Formula, Symmetry, Case, Method, Remark, Result
AlMo3, Pm-3n, "one B atom captured by the Al monovacancy, B in 12-fold Mo coordination", DFT-r2SCAN, -, smallest ħω of the three localized B modes in a rigid host lattice 28 meV; second-lowest of the three local vibrational mode energies of B (host atoms fixed) 28 meV; ħω_max of the three B modes (fixed host) 28 meV
pristine Pt(111), -, "ordered monolayer of the phosphonic acid C8H19O3P (R-PO(OH)2 → RPO3* + H2, R = octyl), grafting density 4.28 molecules/nm², 2 per simulation cell", rev-vdW-DF2, this kind of calculation missed its lab check; such tilts were far too large, average angle between the molecular tails and the surface normal 41 °
trimolybdenum silicide, Pm-3n, diffusion of interstitial palladium, optB86b-vdW on r2SCAN geometries, not checked against measurements, "3D migration barrier 1.33 eV; solution energy at the highest saddle point, relative to bulk Pd 7.01 eV"
BAs (F-43m) with Se on 1.56% of the As sites (5.7×10²⁰ cm⁻³), -, "periodic array of neutral dopants, at the undoped r2SCAN lattice, no spin-orbit coupling", TASK on r2SCAN geometries, not checked against measurements, "zone-folding-corrected Fermi velocity ratio v_F(doped)/v_F(undoped band) 0.96; spectral weight of the unfolded band at the Fermi surface 83 %; proportion of the band's wavefunction weight on Se sites at E = E_F 5.2 %; projected weight of the undoped band on the atom to be replaced, at the Fermi surface 0.9 %"
bare In0.5Ga0.5As(110), -, "O atom (bonded to O, and to Ga and In of the surface) of intact adsorbed O2, coverage 0.69 per nm²", r2SCAN ΔSCF on r2SCAN+rVV10 geometries, "not checked against measurements; the alloy is an ordered stand-in; a bond of the surface opens; less sure, as electrons probably drifted into a level that the hole pulls down", "O 1s core-level shift with respect to O bound to 2 H atoms in gaseous H2O -3.66 eV; electronic relaxation part of the oxygen 1s XPS shift, referenced to O attached to 2 H in H2O vapour -5.37 eV"
indium gallium zinc oxide, P2/m, "Vac_Ga–Hf_In complex, ordered cation arrangement, at the In site with 6 O nearest neighbours, mean distance 2.19 Å, net magnetization 1 μB in charge state +1 and 2 μB in charge state 0, metastable structure in charge state +1", HISS, may be a broken-symmetry spin state; one charge is never the lowest (negative U); such values missed their lab check, photoluminescence linewidth at 0 K for recombination of a conduction-band electron with the defect in charge state +1 0.52 eV
SrTiO3–SrHfO3 perovskite superlattice with (110) orientation, -, "2:2 cation layers per repeat, no external stress", DFT (LDA), not checked against measurements, energy with respect to 0.5 SrTiO3 + 0.5 SrHfO3 in their perovskite phases 81.4 meV per formula unit
vanadium aluminium carbide, P63/mmc, "vacancy-mediated nickel diffusion, substitutional on the Al site, paired with V_Al", PBEsol on r2SCAN geometries, not checked against measurements, "E_b(solute–vacancy), with E_b > 0 for attraction -0.11 eV"
Ga at an Mo site in a-Mo2C, -, averaged over sites, RPBE on r2SCAN geometries, not checked against measurements; a learned potential made the glass; sites were chosen for an easy hop of the host's atom, binding energy to a neighboring Mo vacancy (positive = attractive) 0.25 eV
an extra Ge atom in amorphous TiO2, -, "charge +4, mean over cells", HSE06 on r2SCAN geometries, not checked against measurements; a learned potential made the glass; a lower path may be missing, energy barrier to migrate 10 Å from the most stable site 2.93 eV
"bilayer α-In2Se3-type Ga2S3 with neither fourfold side at the interface, sliding from AbBcA BaCcB to AbBcA CbAaC stacking", -, "stacking sequence read from the bottom up, capital letters denote anions", rev-vdW-DF2, not checked against measurements, ideal interlayer shear strength 333 MPa
β-Si3N4(0001) with NH2 and NH coverages of 6.0 and 6.0 nm⁻², -, "band of the rock of CH3 bonded to Si (the higher in wavenumber of 2 such; 2 modes per cell) at the reacting site after the step N-H* + SiMe3(NMe2) → N-SiMe2(NMe2)* + CH4, computational cell 1.5 nm² in area", r2SCAN+rVV10, such values missed their lab check in r2SCAN+rVV10; the product may have lower forms, intensity-weighted mean harmonic frequency 850 cm-1; ω_harm (D in place of H) 753 cm-1
gaseous YCl3(NCMe)⁻, -, "doublet, rearranged, anion of: (acetonitrile)trichloroyttrium", ωB97X-D3(BJ), -, zero-point energy E_ZP 1.324 eV
cubic Y2O3, Ia-3, "Ca on Y's site next to Zr on Y's site, in its lowest form at each charge", DFT-r2SCAN, not checked against measurements, "relaxation volume at charge -1, Fermi level at the top of the valence band -2.6 Å³; ΔV_rel (q = -1, E_F = E_C) -6.9 Å³"
vitreous ZrO2, -, "reaction Zr-O + HBr → Zr-Br + H-O of one molecule with one Zr-O bond, single site chosen for a low-energy product: bond length 2.01 Å, Zr under attack with 7 O neighbors, departing O with 2 Zr neighbors and a bond angle of 146°", PBE0-D3(BJ) on r2SCAN+rVV10 geometries, a learned potential made the glass; the molecule falls apart with no barrier; the attacked bond doesn't fully break, calculated supercell band gap at Γ in the product state 5.76 eV
α-quartz SiO2(10-10) surface with 7.6 vicinal Si-OH groups per nm², -, "etch step (*O)3Si(OH) + HF(g) + H2O(g) → (*O)2SiF(OH) + *OH + H2O(g) (HF breaking the Si-O back bond, with H2O as the proton's relay), simulation box with 1.31 nm² in-plane area", r2SCAN+rVV10, -, "highest occupied orbital energy ε_HOMO of the slab relative to E_vac (post-step, any volatile product removed) -8.35 eV; E_LUMO of the reacted slab (E_vac = 0, any gas product removed) -2.05 eV; change in outward dipole moment per cell after the reaction step and removal of any gaseous product, relative to the surface before the step -0.01 e Å"